Computed values

At the r2SCAN level, Mo diffusing by the vacancy mechanism in cubic TaC (Fm-3m, cubic) (at a Ta lattice site with a paired Ta vacancy, rich limits bounded by the pure elements or by spontaneously forming vacancies, no competing compounds included) (remark: this method missed its lab check; a lower path may be missing; diffusion in real samples may be far faster) shows a Q with thermal equilibrium vacancies (Ta-rich limit) of 7.47 eV and a Q with thermal equilibrium vacancies (C-rich limit) of 6.84 eV.

According to rev-vdW-DF2 on r2SCAN+rVV10 geometries, a single Re adatom on suspended graphene containing a H-passivated divacancy, one H on each of its 4 edge atoms (remark: the same calculation in r2SCAN+rVV10 missed its lab check; a second code binds it more weakly; a lower state that displaces an atom of the sheet isn't counted) has a depth of the deepest binding site below the free-atom energy (positive if bound) of 3.06 eV.

At the r2SCAN level, near-interface oxygen vacancy in a-Al2O3/a-InGaZnO4 (2.0 Å into the a-Al2O3 from interface 2) (remark: one site in one model; one charge is only metastable; a lower structure may be missing; the same calculation in HSE06 missed its lab check) shows an ε(+2/+1) − E_VBM, a-InGaZnO4 of 3.86 eV and an ε(+2/0) − E_VBM, a-InGaZnO4 of 2.96 eV.

According to DD-r2SCAN, a substitutional P impurity at the Si site in β-Si3N4 (net magnetization 1 μB (q = -2), 0 μB (q = -3)) (remark: it has rearranged away from the named sites; one charge is never the lowest (negative U); such barriers missed their lab check, and real ones can be far lower) has a height of the crossing point above the initial-state minimum in the configuration coordinate diagram, electron capture at q = -2 of 0.02 eV and a Marcus barrier for electron capture in charge state -2 of 0.01 eV.

At the scalar-relativistic ωB97M-V level, a pair of neutral F and Zr atoms in vacuum (lowest electronic state found, relative to the separated-atom limit) (remark: not checked against measurements) shows an interaction energy at a separation of 1.6 Å of -4.999 eV.

According to r2SCAN+rVV10, the reaction HF(g) → F(surface) + 1/2 H2(g) on F/Al(100) with 3.1 F atoms nm⁻² adsorbed on the originally clean surface (1.27 nm² surface cell) (remark: this method missed its lab check; a rebuilt layer, which a real surface needn't reach) has a mean energy of reaction for building up this coverage from zero of -1.83 eV.

At the B2GP-PLYP-D3(BJ)//ωB97X-D3(BJ) level, the F⁻ + BBr2⁺ ion-pair channel of gas-phase BFBr2 under electron impact (remark: not checked against measurements) shows a thermodynamic energy threshold E_thr at 0 K of 10.67 eV.

At the r2SCAN + dilute-defect thermodynamics with r2SCAN vibrations level, Mo on the Al site in rhombohedral Al5Mo (R-3c, rhombohedral) (Wyckoff multiplicity 18, site symmetry .2) (remark: not checked against measurements) shows a base-10 logarithm of the equilibrium number of defects per lattice site at 400 °C in the stoichiometric compound of -16.5, a log10 of the equilibrium defect concentration per lattice site at 400 °C with 0.2 at.% excess Al of -21.1 and a log10 of the equilibrium defect concentration per lattice site at 400 °C with 0.2 at.% excess Mo of -3.1.

At the rev-vdW-DF2 level, the elementary step C2H4* → 2CH2* on the Ru(0001) surface shows a breaking C–C bond length in the transition state of 1.99 Å, a modulus of the imaginary harmonic frequency of the transition structure on a rigid slab of 552 1/cm, a Q_ads^TS (Bader, net) of -0.57 e and a zero-point energy correction to the forward activation energy of -0.12 eV.

According to HISS, a Si dangling bond (backed by three Si, a centre of the Pb family) with added F near the interface of Si4O5N2 on Si(001) (0.9 Å into the Si from interface 1) (remark: one site in one model; the site was built around H, so may be tight; a lower structure may be missing; not checked against measurements) has a fluorine binding energy (positive when bound, relative to the free atom) for a charge-conserving reaction at q = 0 of 5.21 eV, an energy required to remove F as a free atom with EF at the top of the Si valence band of 5.21 eV, a binding energy referenced to a single F atom in vacuum (Fermi level midway between the Si VBM and CBM, positive for exothermic binding) of 5.21 eV and an Eb vs. free F atom (EF = EC of Si, positive if bound) of 5.21 eV.

According to LAK on r2SCAN geometries, an In atom (bonded to 5 O; 3.97 Å from the defect) at interstitial H (charge -1; as a hydroxyl; nearest metals In at 2.4 Å, In at 2.5 Å, In at 2.6 Å, In at 2.7 Å and In at 2.9 Å) in amorphous 10:1:1 indium-gallium-zinc oxide (remark: such values missed their lab check, which had only other elements; a learned potential made the glass; the structure isn't a minimum in HSE06; it may ionize in a larger cell; metals trap two of the electrons, and in HSE06 such forms are almost never as stable as charge +1; includes a lasting rearrangement of the glass) has a nuclear quadrupole interaction constant C_Q(¹¹⁵In) of -149 MHz.

According to r2SCAN molecular dynamics, one impact of a neutral 25 eV Ar atom on clean (110) surface of molybdenum (impact along the surface normal, target point offset 0.1 Å from the center of the largest top-layer opening, initial lateral distances 1.56 and 1.72 Å to top Mo atoms, substrate temperature 0 K, depths referenced to the highest host atom, positive inward) (remark: one trajectory, not a mean) has a total kinetic energy of the slab atoms after 1.2 fs of 0.00 eV, a total kinetic energy of the slab atoms after 7.1 fs of 0.00 eV, a total kinetic energy of the slab atoms after 13 fs of 0.00 eV, a total kinetic energy of the slab atoms after 19 fs of 0.01 eV, a total kinetic energy of the slab atoms after 25.3 fs of 0.08 eV and a total kinetic energy of the slab atoms after 32.8 fs of 1.42 eV.